CsCl-type RuAl Σ3 (111)[1-10] symmetric tilt boundary with Mn replacing Ru, 1.62 solute atoms/nm² by r2SCAN + Landauer transport (remark: this method missed its lab check on pure metals' clean boundaries; what a magnetic solute adds depends strongly on the functional; may not be converged) -> spin-up channel area-specific resistance 2.60 fΩ m², specific resistance of the spin-down channel 3.58 fΩ m²
a-In–Ga–Zn–O with cation ratio In:Ga:Zn = 1:2:1, O atom (bonded to 1 In and 3 Ga at 1.87 to 2.18 Å), quenched, defect-free, sample ID 2 by LAK on r2SCAN geometries (remark: such values missed their lab check; a learned potential made the glass) -> nuclear quadrupole coupling constant C_Q of ¹⁷O -3.00 MHz
methylated amorphous SiO<sub>2</sub> as a model for SiOCH, with 2.8 Si–CH<sub>3</sub> nm⁻² and 1.4 OH nm⁻², reaction Mo(PhEt)2 → Mo(PhEt)* + PhEt (Mo(PhEt)2 = bis(ethylbenzene)molybdenum), slab cell with a surface area of 1.45 nm² by r2SCAN+rVV10 (remark: not checked against measurements; one patch of a glass that a learned potential made; the slab may have a lower form) -> reaction energy from the separated reactants to the adsorbed products 1.47 eV, ΔE, separated reactants → separated products 2.22 eV, energy of desorption of the volatile product 0.75 eV
a-In–Ga–Zn–O with cation ratio In:Ga:Zn = 1:4:1, Ga atom (bonded to 4 O; 3.53 Å from the defect) at an O vacancy (charge +2; the missing O was bonded to 1 In and 2 Ga; nearest metals Ga at 2.4 Å, In at 2.5 Å, Ga at 2.9 Å, Ga at 2.9 Å and Ga at 3.3 Å) by LAK on r2SCAN geometries (remark: such values missed their lab check; a learned potential made the glass) -> nuclear quadrupole coupling constant C_Q of ⁷¹Ga 21.2 MHz
gaseous Mo(CO)4(CNMe), name: tetracarbonyl(methyl isocyanide)molybdenum by r2SCAN-D4//ωB97X-D3(BJ) (remark: not checked against measurements) -> IE_ad 7.60 eV, EA_v 1.29 eV, adiabatic electron affinity EA_ad 1.68 eV, VDE of the anion 2.03 eV
diamond cubic Si (Fd-3m), Ga on Si's site next to interstitial Cu, in its lowest form at each charge by HSE06 -> P<sub>min</sub> (q = 0), lowest principal value of the elastic dipole tensor P<sub>ij</sub> (P > 0 for expansion) 5.0 eV, middle principal value of the elastic dipole tensor P<sub>ij</sub> at q = 0 (positive = expands the crystal) 5.0 eV, largest principal value of the elastic dipole tensor in charge state 0 (positive for lattice expansion) 6.2 eV
W<sub>2</sub>C (tungsten hemicarbide) (P-31m, no. 162), point defect Co<sub>C</sub>, most stable of the symmetry-inequivalent sites, chemical-potential limits from the pure elements or the onset of spontaneous vacancies, other compounds neglected by r²SCAN (remark: not checked against measurements) -> heat of solution of bulk cobalt at the W-rich limit 3.44 eV, heat of solution of bulk cobalt at the C-rich limit 3.52 eV
rutile (titanium(IV) oxide), nearest-neighbor H<sub>i</sub>–H<sub>i</sub> pair, charge +2, atom: Ti with 6 O at 1.83 to 2.15 Å, 2.4 Å from the defect by r2SCAN ΔSCF (remark: such values missed their lab check, which had only other elements) -> change in titanium 2p binding energy from its perfect-crystal value -0.10 eV, Ti 2p initial-state CLS vs. defect-free bulk -0.20 eV, final-state term of the Ti 2p CLS (referenced to the defect-free bulk) 0.10 eV
surface reaction HCOO_ads → CO<sub>2</sub>_ads + H_ads on single-crystal Rh(211) by r2SCAN+rVV10//rev-vdW-DF2 (remark: the same calculation in rev-vdW-DF2 missed its lab check; the slab's lower magnetic state isn't used) -> forward activation barrier from the adsorbed reactant 1.04 eV
layered hexagonal (held flat) AlN with Lu on 16.7% of the cation sites, clamped to the wurtzite phase's (0001) plane at +1% biaxial strain, one quasi-random Al40Lu8N48 cell by PBEsol (remark: not checked against measurements) -> cell length a 3.246 Å, c-axis lattice constant 4.494 Å
the gas-phase dissociative ionization e⁻ + BiCl → Bi⁺ + Cl + 2 e⁻ by PBE0-D3(BJ)//ωB97X-D3(BJ) (remark: not checked against measurements; an atom's spin-orbit lowering may be too small) -> thermodynamic threshold (T = 0 K) 10.50 eV
gas-phase dissociative electron attachment e⁻ + Zr(NH2)3(NMe2) → Zr(NH2)2(NMe2) + NH2⁻ by PBE0-D3(BJ)//ωB97X-D3(BJ) (remark: not checked against measurements) -> thermodynamic threshold (T = 0 K) 3.53 eV